CrAu4(110) slab (space group I4/m, No. 87), 9.2 Å film by PW91 => workfunction 5.06 eV